We ran HSE06 on HgZn2Au2Y2 [C2/m] and found that its density of electronic states g(E) within roughly 0.4 eV on either side of the Fermi level is 0.405 states/eV per atom and its mixing energy relative to Y2Au2Zn3 and Y2Au2Hg3 in the C2/m structure is -16.68 meV per atom.
When a Hg_Cd center (next to 3 S and 1 Te) in Cd3Mg3STe5 [P3m1] (1 in 12) is calculated with HSE06, the calculated width of the largest electronic gap close to EF is 1.190 eV and the calculated energy gap between occupied and unoccupied states is 1.190 eV.
We ran r2SCAN on InAl5PAs5 [Cm] and found that its cell volume per atom is 23.3 Å3/atom.
When a Va_F⁰ center (site 1 of 3) in AuMgF5 [P-1] (28-atom cell, from the pure elements) is calculated with PBEsol, the ΔEf is 3.31 eV.
When a Ta_Mo⁰ center in MoTa2Se4Te2 [P3m1] (36-atom cell) is calculated with rev-vdW-DF2 (remark: doubtful: the cells may differ in a second way, such as a distortion that only some of them made, so their differences needn't come from the stated change), the density of electronic states g(E) within roughly 0.4 eV on either side of the Fermi level is 0.579 states/eV per atom.
When a Va_Sc⁰ center (site 2 of 2) in TiSc3N4 [Cmmm] (32-atom cell, from the pure elements) is calculated with PET-OMat-S (machine-learned potential), the ΔEf is 5.45 eV.
When a Va_Sb⁰ center (site 1 of 2) in Ca8Sb5Te [I-4] (28-atom cell, from the pure elements) is calculated with r2SCAN, the ΔEf is 1.65 eV.
We ran LDA on a B_Ga center (site 1 of 2) in Al3GaAs4 [Cm] (1 in 4) (remark: doubtful: it includes the strain energy of another functional's geometry) and found that its substitution energy is 1.71 eV.
When IrMoTiZr [F-43m] is calculated with LDA, the density of electronic states g(E) within roughly 0.4 eV on either side of the Fermi level is 0.771 states/eV per atom.
When Pd6Y2B(10-11) [R-3m] (9.7 Å film) is calculated with r²SCAN+SOC (remark: doubtful), the density of electronic states g(E) within roughly 0.2 eV on either side of the Fermi level is 0.318 states/eV per atom.
When WTaS3Se [Pm] is calculated with HSE12+SOC, the density of electronic states g(E) within roughly 0.2 eV on either side of the Fermi level is 0.235 states/eV per atom.
We ran r²SCAN+rVV10 on a Mo_Sn center in cubic perovskite barium stannate (1 in 7) (remark: doubtful: differences from other cells or methods may come from unequal k-meshes, smearings or other settings) and found that its maximum local spin moment is 1.223 Bohr magnetons.